* slab of GaN(10-10) with one NH2 adsorbed at each top-layer Ga site and one H at each top-layer N site, etch step *Ga + *NH + HF(g) + H2O(g) → *Ga-F + *NH-H + H2O(g) (HF splitting its H-F bond over Ga and NH, with H2O as the proton's relay), 0.99 nm² slab model: r2SCAN+rVV10 (remark: charges from the smooth valence density) Bader charge of the reacting Ga atom at the transition state 1.66 e, Bader charge of the reacting N atom at the transition state -1.48 e, Bader charge of the reacting F atom at the transition state -0.84 e, Bader charge of the reacting O atom at the transition state -1.32 e